* B2 CaCd in Pm-3m: PBE+D3 mean density of states in a window of roughly ±0.2 eV centred on EF 0.648 states/eV per atom